## a-InGaZnO4 obtained at a quenching rate of 270 K ps⁻¹, O atom (bonded to 1 In and 2 Ga; 3.31 Å from the defect) at an O vacancy holding two H (charge +2; as one H on metal and a hydroxyl; the missing O was bonded to 3 Zn; nearest metals Zn at 1.8 Å, Zn at 2.2 Å, Zn at 2.5 Å, Zn at 3.2 Å and In at 3.7 Å)
HSE06 on r2SCAN geometries results
remark: such values missed their lab check; a learned potential made the glass
¹⁷O NMR quadrupolar coupling parameter C_Q: 4.41 MHz